bare Ge(001)-2×1 surface, neutral Sb atom on Ge's site, 1.28 nm² surface cell
functional: rev-vdW-DF2//r2SCAN+rVV10
remark: r2SCAN+rVV10 missed its lab check
segregation energy from layer 9 to layer 6, negative if favorable: -0.14 eV

Ru at the Σ13 (431) symmetric tilt boundary with a [-111] tilt axis in bcc molybdenum, GB solute coverage = 0.99 atoms nm⁻²
functional: PBEsol
remark: the same calculation in r2SCAN missed its lab check
impurity segregation energy at its preferred segregation site, relative to its preferred site in bulk molybdenum (negative if bound): -0.83 eV

interstitial Cl in non-crystalline Ga-Zn oxide of metal ratio Ga:Zn = 5:1, charge -1, as a chloride ion, with Cl bonded to Ga at 2.28 Å, Ga at 2.60 Å
functional: r2SCAN
remark: a learned potential made the glass
highest harmonic wavenumber of the defect with the host atoms frozen: 270 cm-1
net Bader charge of that chlorine atom: -0.65 e

alpha-Al2O3 (R-3c), C on O's site next to C on O's site, charge -1, C1 symmetry, local vibrational mode: the 2nd highest of 2
functional: PBEsol at r2SCAN's lattice
remark: its lab check passed, but had no case like this; may lie within the host's longitudinal optical band
harmonic frequency ω: 902 cm-1

cupric selenide (Cmcm, no. 63), structure optimized with r2SCAN, axes chosen so that c > b > a
functional: r2SCAN
ρ₀λ product along a (constant mean free path approximation): 16.3 ×10⁻¹⁶ Ω m²
ρλ along the b axis at constant λ: 18.5 ×10⁻¹⁶ Ω m²
ρλ along the c axis at constant λ: 127 ×10⁻¹⁶ Ω m²
resistivity-mean free path product ρλ in the constant-λ approximation (from the orientationally averaged conductivity): 24.3 ×10⁻¹⁶ Ω m²

cyclo-[C(CH(CH3)2)CH2CH2C(CH3)CHCH] on Ru(0001)
functional: RPBE//rev-vdW-DF2
remark: the same calculation in rev-vdW-DF2 missed its lab check
adsorption energy, with more negative values meaning stronger binding: 0.08 eV
reaction energy of formation from gaseous CH4 and gaseous H2: 10.24 eV

β-Si3N4(10-10) with 4.5 NH2 and 4.5 NH per nm², Cl atom (in Cl3Hf; bonded to Hf) of the adsorbed product of the step N-H* + HfCl4 → N-HfCl3* + HCl, coverage 0.76 per nm²
functional: PBEsol ΔSCF on r2SCAN+rVV10 geometries
remark: not checked against measurements; the product may have lower forms
Cl 2p3/2 XPS chemical shift referenced to the Cl atom bonded to Hf in the free HfCl4 molecule: -2.36 eV

amorphous oxide with a metal composition of In:Ga:Zn = 2:1:1, O atom (neighbours Ga at 1.86 Å (which has 4 O), Ga at 1.92 Å (4 O), In at 2.12 Å (6 O), In at 2.62 Å (6 O); 2.42 Å from the defect) at interstitial H (charge -1; as H on metal; nearest metals Ga at 1.9 Å, In at 2.0 Å, Zn at 2.5 Å, In at 3.0 Å and In at 3.1 Å)
functional: LAK on r2SCAN geometries
remark: such values missed their lab check; a learned potential made the glass; usually not the lowest form at this charge; the sign means little, as η is near 1
¹⁷O QCC (C_Q): -2.25 MHz
EFG asymmetry parameter η: 0.79

gas-phase dissociation GeH3(SMe)⁻ → GeH3 + SMe⁻
functional: ωB97M-V//ωB97X-D3(BJ)
remark: not checked against measurements; the ion is at best metastable
ΔE of dissociation at 0 K: 1.04 eV

MoF6 + HI → MoF5I + HF (gas-phase protonolysis)
functional: transition-state theory with Eckart tunneling on CCSD(T)//ωB97X-D3(BJ)
remark: the same calculation in ωB97M-V missed its lab check on rates; its basis overbinds saddles with such heavy atoms, so the barrier is probably too low
log₁₀ of the rate coefficient in cm³ molecule⁻¹ s⁻¹ at 100 °C in the high-pressure limit: -27.9
log₁₀ of the rate coefficient in cm³ molecule⁻¹ s⁻¹ at 200 °C in the high-pressure limit: -24.7
log₁₀ of the rate coefficient in cm³ molecule⁻¹ s⁻¹ at 300 °C in the high-pressure limit: -22.5
log₁₀ of the rate coefficient in cm³ molecule⁻¹ s⁻¹ at 400 °C in the high-pressure limit: -21.0

wurtzite CoO(0001) with 5.7 bridging OH per nm² (a model of cobalt's native oxide), reaction Ru(dmbd)(CO)3 → C9H9O3Ru* + H* (by C-H scission; Ru(dmbd)(CO)3 = tricarbonyl(2,3-dimethylbutadiene)ruthenium), 1.40 nm² cell, gas at 10 Pa
functional: transition-state theory on rev-vdW-DF2//r2SCAN+rVV10
remark: this method missed its lab check on sticking probabilities; a lower path may exist; this method nearly closes the oxide's gap; with estimated vibrations
log10 k_fwd (k_fwd in s⁻¹, adsorbed reactant) at 250 °C: 3.2

clean Si(100)-p(2×2) with buckled dimers, one impact of a neutral 35 eV Ar atom, incident along the normal, on a line that passes 1.79 Å from Si at the top and 0.84 Å from Si 1.4 Å below the top, slab at 0 K
functional: r2SCAN
remark: not checked against measurements; one trajectory, not a mean
residual energy change ΔE (relaxed slab and departed species at rest minus unperturbed slab and free projectile): 5.82 eV